Within DFT-r2SCAN, O-covered fcc Cu(100), 10.8 O atoms nm⁻², random deposition followed by annealing (mean of 2 samples, 102 Å² surface cell) (remark: not checked against measurements; some of the deposited atoms didn't stay) is found to have a share of surface-reflected electrons that conserve k∥ of 0.44 and an interband reflection probability of electrons of 0.00.

Within r²SCAN+rVV10, HCOOH adsorbed on clean (110) facet of W (1.13 nm² cell) is found to have a molecular adsorption energy (negative if bound) of -2.10 eV.

A C atom (in C8H11O2Si; bonded to 3 H and O; one of 2 alike) of the adsorbed product of the step O-H* + SiPh(OMe)3 → O-SiPh(OMe)2* + MeOH on OH-terminated amorphous SiO2 (4.1 OH nm⁻²) (coverage 0.69 per nm²) was studied in r²SCAN+rVV10 (remark: one small patch, and a learned potential made the glass; the surface is metastable, as it has a lower form; the product may have lower forms), where its C-H bond distance equals 1.09 angstrom, its C-O bond distance equals 1.43 angstrom and its vertical position with respect to the top non-H surface atom prior to adsorption equals 2.6 angstrom.

Within transition-state theory on optB88-vdW//r²SCAN+rVV10, the reaction HfCp(OMe)3 → Hf(C5H5)(OMe)2* + OMe* (with one of the surface's OH pulled off it and onto the Hf; HfCp(OMe)3 = (cyclopentadienyl)trimethoxohafnium) on hydroxylated m-ZrO2(-111), bridging OH coverage 4.5 nm⁻² (1.33 nm² cell, gas at 10 Pa) (remark: r2SCAN+rVV10 missed its lab check on sticking probabilities; includes a rearrangement of the surface; with estimated vibrations) is found to have a log10 of the rate constant from the adsorbed state in s⁻¹ at 250 °C of 4.1.

Within DD-r²SCAN, As on Hf's site in monoclinic HfO2 in P21/c (in its lowest form at each charge) (remark: not checked against measurements) is found to have a lowest eigenvalue of the elastic dipole tensor in charge state +1, with the Fermi level at the VBM (positive for lattice expansion) of -20.1 eV, an intermediate principal double-force moment of the defect (elastic dipole, positive = expansive), charge +1, Fermi level at the top of the valence band of -6.3 eV and an elastic dipole tensor, max. principal value (q = +1, EF at VBM, > 0 for expansion) of 3.5 eV.

Within DFT-PBEsol, rutile TiO2 codoped with 1 Al_Ti and 1 F_O per 8 f.u. (lowest arrangement found, (101) film clamped to the lattice of IrO2, space group P1, the ideal rutile cell's axes) (remark: the same calculation in PBEsol on the r2SCAN+rVV10 structure missed its lab check; for one orientation of the dopants) is found to have an a-axis high-frequency permittivity ε∞ of 6.43, an ε∞ (E ∥ b) of 6.23 and an optical permittivity ε∞ along c of 7.37.

Within ωB97M-V//r²SCAN+rVV10, the reaction Ni* + 2 Cl* + 2 Htfac(g) → Ni vacancy + Ni(tfac)2(g) + 2 HCl(g) (tfac = trifluoroacetylacetonate) at a top Ni atom (originally bonded to 5 Cl) on (10-14) facet of NiCl2 (1.44 nm² cell) (remark: r2SCAN+rVV10 missed its lab check on which materials etch; another spin state is close in energy) is found to have a ΔE_rxn per atom removed (overall reaction) of 2.90 eV.

gaseous SbI2 (name: antimony diiodide) was studied in B2GP-PLYP-D3(BJ)//ωB97X-D3(BJ) (remark: not checked against measurements; a ground state's spin is unsure), where its adiabatic electron affinity Eea equals 2.08 eV.

A freestanding 1.04-nm-thick (100)-oriented thin film of RuAl in #221 (7 atomic layers, both faces Al-terminated, with 5.6 O atoms/nm² adsorbed in an ordered layer on the top face, 300 K, current along [010]) was studied in PBEsol on rescaled r²SCAN geometries (remark: not checked against measurements), where its Sharvin conductance per unit width equals 8.81 G₀/nm, its conductance per unit cross-section in the ballistic limit equals 0.656 ×10¹⁵ S/m², its ballistic conductance per area normalized to the bulk value equals 0.512, its σ/σ_bulk in the constant relaxation time approximation with τ = τ_bulk equals 0.443 and its G_bal/G_bal,clean along the same crystal direction equals 0.813.

Within DFT-r2SCAN, an O atom (bonded to 3 In and 1 Zn; 2.63 Å from the defect) at an O vacancy holding two H (charge +2; as one H on metal and a hydroxyl; the missing O was bonded to 4 In and 1 Zn; nearest metals Zn at 2.0 Å, In at 2.3 Å, In at 2.6 Å, In at 2.7 Å and In at 2.8 Å) in amorphous In-Zn oxide (In:Zn = 5:1) (remark: not checked against measurements; a learned potential made the glass; without the cell's charged background, about 0.2 eV higher per unit of positive charge; with the core hole its sign may differ) is found to have an O 1s XPS binding energy shift (initial-state approximation) referenced to the mean of all O sites in the defect-free film of 0.65 eV and an O 1s binding energy shift without final-state effects, relative to the same atom in the absence of the defect of 0.28 eV.

Within DFT (LDA), hexagonal wurtzite AlN with a cation-site Ca fraction of 4.17% and an anion-site O fraction of 4.17% (stress-free, one quasi-random Al46Ca2N46O2 cell) (remark: the same calculation in r2SCAN+rVV10 missed its lab check) is found to have an electromechanical coupling coefficient k_t² of 9.4 %.

the reaction SiCl(CH3)2* → SiClCH3* + CH3* on Ni(111) was studied in harmonic transition-state theory on RPBE//rev-vdW-DF2, where its lg(k_fwd/s⁻¹) at 200 °C equals 5.0, its lg(k_fwd/s⁻¹) at 300 °C equals 6.3, its lg(k_fwd/s⁻¹) at 400 °C equals 7.2 and its log10 of the backward rate constant in site⁻¹ s⁻¹ at 300 °C and unit coverages equals 7.2.

Within rev-vdW-DF2, MoO2F(a) → MoO2(a) + F(a) on the Mo(110) surface with a preadsorbed silicon density of 16.9 atoms/nm² (1.12 nm² cell) (remark: the barrier may be too high, as the path starts above the reactants' lowest state) is found to have a Mo-F bond length in the transition state (breaking bond) of 2.05 angstrom, a modulus of the imaginary harmonic frequency of the transition structure on a rigid slab of 43 1/cm, a net charge on the adsorbate at the saddle point (Bader partitioning) of -1.03 e and a ZPE(TS) − ZPE(reactant state) of -0.03 eV.

gaseous ZnCl(OtBu) (name: (tert-butoxo)chlorozinc) was studied in ωB97X-D3(BJ), where its stockholder (Hirshfeld) charge on Zn equals 0.58 e, its stockholder (Hirshfeld) charge on Cl equals -0.30 e and its q_Hirshfeld(OtBu) equals -0.28 e.

Within rev-vdW-DF2, CH3N(CH2)CH2(ads) → CH3N(CH)CH2(ads) + H(ads) on RhAl(110) with mixed Al/Rh termination is found to have a C-H bond length in the transition state (breaking bond) of 1.76 angstrom, a modulus of the imaginary harmonic frequency of the transition structure on a rigid slab of 755 1/cm, a net charge on the adsorbate at the saddle point (Bader partitioning) of -1.15 e and a ZPE(TS) − ZPE(reactant state) of -0.16 eV.

Within r²SCAN+rVV10, tetragonal (P42/nmc) ZrO2 with Ba on 3.12% of the cation sites and compensating vacancies on 1.56% of the O sites (clamped to the polar phase's (001) plane at -3% biaxial strain, in its own lowest orientation, one quasi-random Zr31BaO63 cell) is found to have an ECN of Ba of 7.3, an average first-shell bond length of Ba of 2.559 angstrom, an ECN of Zr of 6.4, an average first-shell bond length of Zr of 2.130 angstrom, an ECN of O of 3.2 and an average first-shell bond length of O of 2.132 angstrom.

Within LAK on r²SCAN geometries, an In atom (bonded to 5 O at 2.07 to 2.17 Å) in InGaZnO4 (amorphous, low density, 4.75 g/cm³) (defect-free, quenched sample 8) (remark: such values missed their lab check, which had only other elements; a learned potential made the glass) is found to have a quadrupole coupling constant C_Q of ¹¹⁵In of -107 MHz.

the reactant complex of the gas-phase reaction HfI4 + Si(OSiH3)3 → HfI3 + SiI(OSiH3)3 (doublet; second reactant: a molecular model of an E′ centre, which is a threefold Si with an unpaired electron; surface modeled: silica) was studied in r²SCAN-D4//ωB97X-D3(BJ) (remark: not checked against measurements; strong spin-orbit coupling is left out), where its ΔH(298 K) relative to separated reactants equals -62.4 kJ mol⁻¹.

An O atom (bonded to 3 In and 1 Ga; to 2 In and 1 Ga without the defect; 3.18 Å from the defect) at interstitial H (charge -1; as H on metal; nearest metals Ga at 1.6 Å, In at 2.7 Å, Zn at 2.8 Å, In at 3.1 Å and Ga at 3.5 Å) in amorphous In-Ga-Zn oxide (In:Ga:Zn = 2:2:1) was studied in DFT-r2SCAN (remark: not checked against measurements; a learned potential made the glass; usually not the lowest form at this charge; includes a lasting rearrangement of the glass; without the cell's charged background, about 0.2 eV higher per unit of positive charge; with the core hole its sign may differ), where its O 1s XPS binding energy shift (initial-state approximation) referenced to the mean of all O sites in the defect-free film equals 0.05 eV and its O 1s binding energy shift without final-state effects, relative to the same atom in the absence of the defect equals -0.06 eV.

the MoCl4* + SiI3* → MoCl3* + SiClI3* step on the (110) surface of Mo3Si with Si termination was studied in rev-vdW-DF2 (remark: this method missed its lab check), where its barrier height from the separately adsorbed reactants equals 1.14 eV.

Within transition-state theory on rev-vdW-DF2//r²SCAN+rVV10, the reaction Hf(MeCp)2Me(OMe) → C14H19HfO* + H* (by C-H scission; Hf(MeCp)2Me(OMe) = methoxo(methyl)bis(methylcyclopentadienyl)hafnium) at a full inhibitor layer of ethanol (bound by EtOH → C2H5O* + ½ H2; 5.7 per nm²) on clean (0001) facet of Ru (1.57 nm² cell, gas at 10 Pa) (remark: not checked against measurements; an unconfirmed saddle; with estimated vibrations) is found to have an Arrhenius activation energy of the surface reaction starting from the adsorbed state at 250 °C of 1.57 eV, a log10 of the rate constant from the adsorbed state in s⁻¹ at 250 °C of -4.6, a log10 of the reverse rate constant in s⁻¹ at 250 °C of 9.4 and a log10 of the probability of reaction per gas-surface collision at 250 °C of -19.4.

Within r²SCAN+rVV10, one N2 molecule in sp²-bonded amorphous phase of BN (at one cell's bottleneck, in a ring of 5 B and 5 N atoms, centred 1.93 Å from the nearest atom of the undisturbed glass, closest contact N to B 1.95 Å, at the transition state) (remark: the glass is a bond-switching model; for the intact gas, which may also react with the glass) is found to have a net molecular charge (Bader) of -0.27 e, a length of the intramolecular bond (r_intra) of 1.137 angstrom, a greatest distance moved by any atom of the glass of 0.43 angstrom and a host strain energy of 0.97 eV.

Mg/Ti co-substituted wurtzite GaN with cation-site fractions of 4.17% Mg and 4.17% Ti (stress-free, one quasi-random Ga44Mg2Ti2N48 cell) was studied in DFT (LDA) (remark: not checked against measurements), where its lattice parameter a equals 3.164 angstrom and its cell parameter c equals 5.142 angstrom.

the gas-phase dissociative ionization e⁻ + ZnH(SMe) → ZnH + SMe⁺ + 2 e⁻ was studied in r²SCAN-D4//ωB97X-D3(BJ) (remark: not checked against measurements), where its thermodynamic threshold energy at 0 K equals 12.34 eV.

Within r²SCAN-D4/SMD//B3LYP-D4, the Si-N cleavage reaction in silicon nitride wet etching by aqueous OH⁻ (model cluster Si(NH2)2F-NHSiH3) (2 further explicit waters, etchant at 1 mol/L, associative path) (remark: this method missed its lab check) is found to have a free energy of the product complex with respect to the isolated reactants at 25 °C of -38.2 kJ mol⁻¹.

Within r²SCAN+rVV10 with PBEsol's Born charges and ε∞, an anatase TiO2 supercell of 8 formula units with 1 Ba and 2 Ta substituting for Ti (lowest arrangement found, stress-free, space group P2, the ideal anatase cell's axes a ≤ b, single domain at 0 K and fixed strain) (remark: this method missed its lab check) is found to have an isotropic average of the static dielectric tensor of 30.7, a total (electronic + ionic) dielectric constant along a of 34.8, a b-axis static k value of 34.8 and a zero-frequency relative permittivity for E ∥ c of 22.6.

rutile TiO2 with 2 In for Ti and 2 interstitial H in 8 formula units (lowest arrangement found, stress-free, space group Ima2, the ideal rutile cell's axes a ≤ b) was studied in r²SCAN+rVV10 (remark: not checked against measurements; undoped rutile TiO2 comes out much too soft; includes local shifts around the defects), where its mean Ti polar displacement along the a axis equals 0.047 angstrom, its average polar displacement of Ti along b equals 0.047 angstrom, its average Ti polar off-centering along c equals 0.000 angstrom and its polarization estimated from nominal ionic charges equals 9.1 μC/cm².

COOH* → CO* + OH* on Si-terminated PtSi(011) (lattice parameters b < a < c) was studied in rev-vdW-DF2 (remark: not checked against measurements), where its reaction energy for separately adsorbed reactants and products equals -0.76 eV.

the gas-phase reaction AlH(CH3)Cl → Al(CH3)Cl + H was studied in ωB97M(2)//PBE0-D3(BJ) (remark: not checked against measurements), where its molar reaction enthalpy at 298 K equals 353.8 kJ mol⁻¹.

Within ωB97M-V//r²SCAN+rVV10, the ligand transfer F* + Sn(acac)2 → acac* + SnF(acac), which hands acac to a top Al atom (originally bonded to 5 F) on α-AlF3(11-20) surface (1.39 nm² cell) (remark: r2SCAN+rVV10 missed its lab check on barriers; a higher saddle may lie on the way; a lower path may exist; the saddle may be that of another motion) is found to have an activation energy from the adsorbed state of 1.15 eV, a transition-state energy relative to the separated reactants of -1.37 eV and a reverse activation barrier relative to an intermediate of 1.19 eV.

Within optB88-vdW//r²SCAN+rVV10, the reaction O-[C5H13O2Si]* + MoO2Cl2 → O-MoOCl2(O[C5H13O2Si])* at a full inhibitor layer of trimethoxy(propyl)silane (bound by Si(nPr)(OMe)3 + H* → SiC5H13O2* + CH4O; 2.0 per nm²) on amorphous TiO2 surface with an OH density of 4.1 nm⁻² (1.46 nm² cell) (remark: not checked against measurements; an unconfirmed saddle; one patch of a glass that a learned potential made) is found to have a transition-state energy relative to the separated reactants of 0.48 eV and an activation barrier from the adsorbed state of 1.91 eV.

Be on Si's site in diamond cubic Si in Fd-3m (charge -1, spin 1/2, about C3v symmetry, nucleus: Si with 1 Be at 2.20 Å and 3 Si at 2.35 to 2.37 Å, 3.65 Å from the atom with the most spin, mean of 3 alike) was studied in PBEsol on HSE06 geometries (remark: probably depends on the cell's size; the isotropic part lacks core polarization), where its ²⁹Si a_iso equals -3.87 MHz and its anisotropic ²⁹Si hyperfine constant b (A∥ = a + 2b) equals -2.53 MHz.